Crystal; Space group; Theory; Result
gallium vanadate (GaVO4); P3_121, No. 152; r2SCAN+U; calculated smallest direct gap 3.90 eV
Ti2Ga5Ge; P-4m2, No. 115; DFT-PBEsol; total magnetic moment per atom 0.0 Bohr magnetons per atom
Ba2Mg14Pt8Cu21; P-3m1, No. 164; DFT (r2SCAN); volume per atom 16 Å³/atom
TiMo3C4; Pm, No. 6; DFT (r2SCAN); volume per atom 10 Å³/atom
W2B3; Pnma, No. 62; DFT (r2SCAN); volume per atom 10 Å³/atom
ZnHPTeO6; P2_1, No. 4; vdW-DF-cx; volume per atom 12 Å³/atom
Rb2PtH4; P42/mnm; DFT (r2SCAN); "shear modulus μ 7 GPa; Young modulus 18 GPa"
BaPdCu; Imma, No. 74; r2SCAN+rVV10; compression modulus 72 GPa